Si: the Si(001) surface with 1 B, 1 C, 1 Si and 1 H added, structure d01f06
functional: PBEsol
energy relative to the starting structure: -0.13 eV